Task: estimate the DFT (LDA) result for an In-for-Zn substitution in Y2Ni3ZnGe4 (space group P-4m2) (1 in every 4 substituted) (remark: doubtful: it includes the strain energy of another functional's geometry).
Answer: energy of substitution 0.68 eV

Q: What does DFT (r2SCAN) give for Mn substituting for Ti in ScTiIr (space group P31m) (1 in 9)?
A: The energy of substitution is 0.24 eV.

Task: estimate the DFT (r2SCAN) result for P substituting for N in TiWN (space group I41md) (1 in 10).
Answer: energy of substitution 3.55 eV

Q: What does MACE-MPA-0 (machine-learned potential) give for a Zn-for-Co substitution in LaCoNi (space group P-6m2) (1 in every 8 substituted)?
A: The energy of substitution is -0.64 eV.

Q: What does SCAN give for Co substituting for Si in C40 CrSi2 (space group P6222) (1 in 18) (remark: doubtful: it includes the strain energy of another functional's geometry)?
A: The energy of substitution is 0.55 eV.

Task: estimate the DFT (r2SCAN) result for an Al-for-Zn substitution (site 3 of 3) in ordered Hg0.4Zn0.6S (space group Cm) (1 in every 9 substituted).
Answer: energy of substitution 0.09 eV

Task: estimate the r2SCAN+rVV10 result for a Sn-for-Al substitution (site 6 of 6) in Al6PAsSb4 (space group P1) (1 in every 24 substituted) (remark: doubtful).
Answer: energy of substitution 1.61 eV

Task: estimate the PET-MAD-S 1.6 (machine-learned potential) result for Lu substituting for Sc in AlB2-type ScB2 (space group P6/mmm) (1 in 18).
Answer: energy of substitution 0.51 eV

Task: estimate the r2SCAN+SOC result for an Au-for-Ru substitution in Nb6MoRu (space group I4/mmm) (1 in every 4 substituted).
Answer: energy of substitution 0.92 eV

Task: estimate the DFT (r2SCAN) result for a Co-for-Pd substitution in Ti6PdIn (space group Pm-3) (1 in every 4 substituted).
Answer: energy of substitution 1.29 eV

Q: What does DFT (LDA) give for a Sn-for-Tl substitution in AuTlS2 (space group P4/mbm) (1 in every 8 substituted) (remark: doubtful: it includes the strain energy of another functional's geometry)?
A: The energy of substitution is 0.28 eV.

Task: estimate the PET-OMat-S (machine-learned potential) result for a Ga-for-Zn substitution (site 4 of 4) in MgZn2O3 (space group P3m1) (1 in every 16 substituted).
Answer: energy of substitution -0.14 eV

Q: What does MACE-MPA-0 (machine-learned potential) give for a Cd-for-Cu substitution in LaNi4Cu (space group F-43m) (1 in every 4 substituted)?
A: The energy of substitution is -0.44 eV.

Task: estimate the SevenNet-0 (machine-learned potential) result for a Sn-for-Zn substitution in zinc telluride (ZnTe) (space group P6_422) (1 in every 12 substituted).
Answer: energy of substitution 0.18 eV

Q: What does AM05 give for a Cl-for-Te substitution in ordered Mg0.5Hg0.5Te (space group I-42d) (1 in every 20 substituted) (remark: doubtful: it includes the strain energy of another functional's geometry)?
A: The energy of substitution is -0.49 eV.

Q: What does hybrid DFT (HSE06) give for a Bi-for-Sb substitution (site 5 of 7) in In4Al3Sb7 (space group Cm) (1 in every 21 substituted) (remark: doubtful: it includes the strain energy of another functional's geometry)?
A: The energy of substitution is 0.42 eV.

Task: estimate the DFT-PBEsol result for Sr substituting for Ca in CaYS2 (space group P63/mmc) (1 in 8).
Answer: energy of substitution 0.08 eV

Task: estimate the DFT (r2SCAN) result for a Mn-for-Cu substitution (5-fold site) in Sr2AgCu3P4 (space group C222) (1 in every 9 substituted).
Answer: energy of substitution -0.24 eV

Task: estimate the DFT (r2SCAN) result for a S-for-C substitution in α-titanium aluminum carbide 312 (1 in every 16 substituted).
Answer: energy of substitution 0.08 eV

Q: What does hybrid DFT (HSE06) give for an Al-for-Ga substitution in HfZr2Ga2 (space group P4/mbm) (1 in every 12 substituted)?
A: The energy of substitution is 0.41 eV.

Task: estimate the r2SCAN+SOC result for Sr substituting for La in CaLaPd5P2 (space group P4/mmm) (1 in 4) (remark: doubtful: it includes the strain energy of another functional's geometry).
Answer: energy of substitution 0.85 eV

Q: What does DFT-PBEsol give for a Cl-for-Se substitution in Cu2PdGeSe4 (space group I-42m) (1 in every 16 substituted)?
A: The energy of substitution is -0.39 eV.

Q: What does optPBE-vdW give for a Ga-for-Zn substitution in Ba2CuZnO4 (space group P4/mmm) (1 in every 4 substituted) (remark: doubtful: it includes the strain energy of another functional's geometry)?
A: The energy of substitution is 0.49 eV.

Task: estimate the hybrid DFT (HSE06) result for a Se-for-Te substitution in Y10In3Te3 (space group P-62m) (1 in every 6 substituted).
Answer: energy of substitution -0.21 eV

Q: What does r2SCAN+rVV10 give for Mg substituting for Cr (site 1 of 2) in ScVCr2O6 (space group R3) (1 in 8) (remark: doubtful: it includes the strain energy of another functional's geometry)?
A: The energy of substitution is -1.66 eV.

Task: estimate the DFT-PBEsol result for a Sc-for-Hf substitution (14-fold site) in Hf2Pt (space group Fd-3m) (1 in every 16 substituted).
Answer: energy of substitution -0.40 eV

Q: What does SCAN+rVV10 give for Hf substituting for Sc in ScRh2Pt (space group P4/mmm) (1 in 8) (remark: doubtful: it includes the strain energy of another functional's geometry)?
A: The energy of substitution is -0.63 eV.

Q: What does PET-OMat-S (machine-learned potential) give for a Sc-for-Lu substitution (site 2 of 3) in lutetium(III) telluride (Lu2Te3) (space group R-3) (1 in every 12 substituted)?
A: The energy of substitution is 0.31 eV.

Q: What does PET-OMat-S (machine-learned potential) give for a K-for-Ba substitution (8-fold site) in Ba4IrO6 (space group R-3c) (1 in every 16 substituted)?
A: The energy of substitution is 2.29 eV.

Task: estimate the PET-MAD-S 1.6+D3(BJ) (machine-learned potential) result for a Ge-for-As substitution (next to 2 Al and 2 Ga) in ordered Ga0.75Al0.25As (space group P-4m2) (1 in every 16 substituted).
Answer: energy of substitution 1.59 eV

Task: estimate the DFT-PBEsol result for Ni substituting for Co in Sc3CoIn (space group P63/mmc) (1 in 6).
Answer: energy of substitution -0.14 eV

Q: What does DFT (LDA) give for a Sb-for-Ge substitution in AgCuHgGeTe4 (space group I-4) (1 in every 4 substituted)?
A: The energy of substitution is 0.63 eV.